Simulation summary

Q: What does PET-MAD-S 1.6 (machine-learned potential) give for BaAuZn₃ (I4mm)?
A: The bulk modulus B0 is 54 GPa.

Task: estimate the PBEsol result for IrPtSn₄ (P4/mmm).
Answer: bulk modulus B0 120 GPa

Task: estimate the SOGGA11 result for ordered HgTe₀.₇₅S₀.₂₅ (P4̄3m).
Answer: bulk modulus B0 29 GPa

Q: What does rVV10 give for ordered In₀.₇₅Ga₀.₂₅S (R3m)?
A: The bulk modulus B0 is 32 GPa.

Task: estimate the PBEsol result for Sc₂PdCu (P4/mmm).
Answer: bulk modulus B0 110 GPa

Q: What does PBEsol give for NbFeP (F4̄3m)?
A: The bulk modulus B0 is 230 GPa.

Q: What does PBEsol give for Ca₆PdSb₂Au₃ (Immm)?
A: The bulk modulus B0 is 49 GPa.

Q: What does PET-OMat-S (machine-learned potential) give for HfTaW4C4 (P2/m)?
A: The bulk modulus B0 is 293 GPa.

Q: What does PET-MAD-S 1.6 (machine-learned potential) give for MgZr₂Ta (Cmmm)?
A: The bulk modulus B0 is 78 GPa.

Task: estimate the PBEsol result for ScIn₂N₃ (Imm2).
Answer: bulk modulus B0 139 GPa

Task: estimate the PET-OMat-S (machine-learned potential) result for Zr₄C₂SbP (P6̄m2).
Answer: bulk modulus B0 147 GPa

Q: What does MACE-MPA-0 (machine-learned potential) give for cerium oxytelluride (P3̄m1)?
A: The bulk modulus B0 is 79 GPa.

Task: estimate the HSE06 result for WSi₅C₆ (P3m1).
Answer: bulk modulus B0 238 GPa

Task: estimate the PBEsol result for Mg₅OSe₄ (I4̄m2).
Answer: bulk modulus B0 56 GPa

Q: What does PBEsol give for ordered Cs₀.₇₅Rb₀.₂₅I (Cmmm)?
A: The bulk modulus B0 is 10 GPa.

Q: What does Stillinger-Weber (force field) give for HgCd₂SSe₂ (P3m1)?
A: The bulk modulus B0 is 55 GPa.

Task: estimate the PBEsol result for ScAlWO₆ (P3̄1c).
Answer: bulk modulus B0 183 GPa

Task: estimate the r2SCAN result for KGdPo₂ (P6₃/mmc).
Answer: bulk modulus B0 26 GPa

Task: estimate the PET-OMAD-S (machine-learned potential) result for KMgRhCl6 (P312).
Answer: bulk modulus B0 22 GPa

Q: What does PBEsol give for GaScAl₂N₄ (Cm)?
A: The bulk modulus B0 is 233 GPa.

Task: estimate the SG4 result for Sn₂Ge₇Si₃ (P3m1).
Answer: bulk modulus B0 67 GPa

Task: estimate the vdW-DF2 result for GaAl₃N₃P (Amm2).
Answer: bulk modulus B0 128 GPa

Q: What does PBEsol give for Tb₂B (R3̄m)?
A: The bulk modulus B0 is 33 GPa.

Q: What does PBEsol give for Ga₂AlPBi₂ (Imm2)?
A: The bulk modulus B0 is 52 GPa.

Task: estimate the HSE06 result for Mg₄Zn₃CdIn₄ (P4̄3m).
Answer: bulk modulus B0 45 GPa

Task: estimate the MACE-MPA-0 (machine-learned potential) result for CaMg₃Ge₈ (R3̄m).
Answer: bulk modulus B0 52 GPa

Q: What does PBEsol give for BeZn₃SeTeS₂ (Pmm2)?
A: The bulk modulus B0 is 68 GPa.

Q: What does MACE-MPA-0 (machine-learned potential) give for Hg₂Zn₂Se₃Te (C2)?
A: The bulk modulus B0 is 44 GPa.

Task: estimate the PBEsol result for Cd₂Mg₂SeTe₃ (R3m).
Answer: bulk modulus B0 40 GPa

Task: estimate the PBEsol+U result for BaCaOS (P6₃mc).
Answer: bulk modulus B0 53 GPa

Task: estimate the PET-OMat-S (machine-learned potential) result for Ac₄Se₃SBr₄ (I4̄2m).
Answer: bulk modulus B0 42 GPa

Task: estimate the PBEsol result for SrTe₃ (P4/mbm).
Answer: bulk modulus B0 39 GPa